First-principles data

compound; symmetry; system; theory; remark; result
a-Al2O3 (7.2 OH/nm²); -; O atom (bonded to C and Si, and to Al of the surface) of intact adsorbed SiMe3(OEt), surface coverage 0.90 nm⁻²; r2SCAN on r2SCAN+rVV10 geometries; "one small patch, and a learned potential made the glass; the surface is metastable, as it has a lower form"; "Bader atomic charge q(O) in the electronic ground state -1.42 e; Bader charge of O with the core hole (hole charge included) -0.83 e; core-hole-induced increase in the adsorbate's Bader electron count (overestimates CT) 0.10"
low quartz (SiO2); -; V_O-V_O, charge state 0; r²SCAN; the vacancy's electrons may be shared out unevenly; "2-atom average of the O net atomic charge (Bader) at 3.5 Å from the defect center -1.62 e; net atomic charge from Bader analysis for one O atom 3.7 Å from the center of the defect -1.62 e; net atomic charge from Bader analysis for one Si atom 3.7 Å from the center of the defect 3.23 e; net atomic charge from Bader analysis for one O atom 4.3 Å from the center of the defect -1.62 e; net atomic charge from Bader analysis for one Si atom 4.7 Å from the center of the defect 3.23 e; net atomic charge from Bader analysis for one Si atom 4.8 Å from the center of the defect 3.23 e"
ordered Hf0.5Zr0.5O2; Pc; N_i, polar orthorhombic phase, Hf and Zr in alternate (001) planes, charge -3, on the O site with 2 Zr at 2.04 to 2.16 Å and 1 Hf at 2.13 Å, atom: O with 1 Hf at 2.07 Å, 3 Zr at 2.12 to 2.67 Å, 1 N at 2.32 Å and 5 O at 2.38 to 2.66 Å, part of the defect; r²SCAN; metastable, as the same atoms form a lower defect; ground-state q_Bader(O) -1.26 e
monoclinic HfO2; P21/c; Mg on Hf's site next to interstitial H, charge -1, atom: O with 1 H at 0.99 Å, 2 Hf at 2.13 to 2.23 Å and 1 Mg at 2.25 Å, 1.0 Å from the defect; r²SCAN; -; "ground-state q_Bader(O) -1.38 e; change in O Bader charge relative to the perfect crystal -0.09 e"
bare monoclinic ZrO2(-111); -; "surface O atom (bonded to 2 Zr, and to Hf of the adsorbate; 0.1 Å above the adsorbate-free surface's top heavy atom) beside intact adsorbed Hf(NMe2)4, coverage 0.75 per nm²"; r2SCAN on r2SCAN+rVV10 geometries; -; "Bader atomic charge q(O) in the electronic ground state -1.31 e; Bader charge of O with the core hole (hole charge included) -0.81 e"
monoclinic HfO2(010) between W(110) electrodes with 5.6 more O per nm²; -; "O atom (bonded to 4 Hf at 2.06 to 2.57 Å; 4.3 Å into the monoclinic HfO2(010) from the electrode's outer plane) in a stack"; r²SCAN; one small model of the interface; "net atomic charge of O from Bader analysis of the ground state -1.36 e; number of extra electrons on the core-ionised atom in bands within approximately 1 eV of the Fermi level 0.00"
beta-Ga2O3; C2/m; S on O's site next to a vacancy of O, charge +2, on the O site with 4 Ga at 1.87 to 2.07 Å and the O site with 3 Ga at 1.84 to 1.94 Å; r²SCAN; -; net atomic charge from Bader analysis for one O atom 4.9 Å from the center of the defect -1.30 e
Ir(111), with a quarter layer of O in fcc hollows (2×2); -; "O atom (in C6H15O3Si; bonded to C and Si; one of 2 alike) of reacted Si(OEt)4 (split into C6H15O3Si (on Ir and O) and C2H5O (on Ir)), coverage 0.98 per nm²"; r2SCAN on r2SCAN+rVV10 geometries; other products may be lower; "Bader atomic charge q(O) in the electronic ground state -1.39 e; Bader charge of O with the core hole (hole charge included) -0.79 e; core-hole-induced increase in the adsorbate's Bader electron count (overestimates CT) 0.41; peak-to-peak variation of the initial-state oxygen 1s shift among like atoms 0.05 eV"
hydroxylated bixbyite In2O3(111) surface with 3.4 bridging OH groups per nm²; -; "surface O atom (bonded to 3 In; 0.8 Å below the surface's top heavy atom; one of 9 alike)"; r2SCAN on r2SCAN+rVV10 geometries; -; "Bader atomic charge q(O) in the electronic ground state -1.25 e; Bader charge of O with the core hole (hole charge included) -0.79 e; peak-to-peak variation of the initial-state oxygen 1s shift among like atoms 0.09 eV"
InGaZnO4; P2/m; Ta on Ga's site, Ga and Zn ordered in rows, charge +2; r²SCAN; -; "net atomic charge from Bader analysis for one O atom 1.8 Å from the center of the defect -1.21 e; 3-atom average of the O net atomic charge (Bader) at 1.9 Å from the defect center -1.25 e; net atomic charge from Bader analysis for one O atom 2.1 Å from the center of the defect -1.32 e; net atomic charge from Bader analysis for one Ga atom 3.3 Å from the center of the defect 1.90 e; 2-atom average of the Zn net atomic charge (Bader) at 3.3 Å from the defect center 1.32 e; 2-atom average of the Ga net atomic charge (Bader) at 3.4 Å from the defect center 1.93 e"
bare RuAl(110); -; "O atom (bonded to C and Ti, and to Al of the surface; one of 2 alike) of intact adsorbed Ti(OMe)4, coverage 1.00 per nm²"; r2SCAN on r2SCAN+rVV10 geometries; -; "Bader atomic charge q(O) in the electronic ground state -1.35 e; Bader charge of O with the core hole (hole charge included) -0.82 e; core-hole-induced increase in the adsorbate's Bader electron count (overestimates CT) 0.48"
Si(100)-(2×1), with one F on each dimer atom; -; "O atom (in C2H4O2; bonded to H and C) of reacted acetic acid (inserted into a surface Si-Si bond), coverage 0.85 per nm²"; r2SCAN on r2SCAN+rVV10 geometries; other products may be lower; "Bader atomic charge q(O) in the electronic ground state -1.20 e; Bader charge of O with the core hole (hole charge included) -0.74 e; core-hole-induced increase in the adsorbate's Bader electron count (overestimates CT) 0.23"
(10-10)-oriented AlN whose outermost Al atoms each carry one OH and whose outermost N atoms each carry one H; -; "surface O atom (bonded to H and Al, and to Mo of the adsorbate; level with the adsorbate-free surface's top heavy atom) beside the adsorbed product of the step O-H* + MoO2Cl2 → O-MoO2Cl* + HCl, surface coverage 1.08 nm⁻²"; r2SCAN on r2SCAN+rVV10 geometries; "the surface is metastable, as it has a lower form; the product may have lower forms"; "Bader atomic charge q(O) in the electronic ground state -1.49 e; Bader charge of O with the core hole (hole charge included) -0.91 e"
hydroxylated (0001) surface of wurtzite ZnO with 5.6 bridging OH groups per nm²; -; "surface O atom (bonded to Zn, and to Si of the adsorbate; accepting an H bond from O; 0.7 Å above the adsorbate-free surface's top heavy atom) beside reacted SiCl4 (split into Cl3Si (on O) and Cl (on Zn)), surface coverage 0.92 nm⁻²"; r2SCAN on r2SCAN+rVV10 geometries; "the slab has an unscreened polarization field; other products may be lower"; "Bader atomic charge q(O) in the electronic ground state -1.50 e; Bader charge of O with the core hole (hole charge included) -0.87 e"
4H-SiC(0001) surface with one OH bonded to each topmost Si atom; -; "surface O atom (bonded to H, and to O of the adsorbate; accepting an H bond from O, donating an H bond to O; 0.9 Å above the adsorbate-free surface's top heavy atom) beside reacted atomic O (turned into HO2 (with OH from the slab, on Si)), surface coverage 1.02 nm⁻²"; r2SCAN on r2SCAN+rVV10 geometries; "an idealized termination; other products may be lower"; Bader atomic charge q(O) in the electronic ground state -0.68 e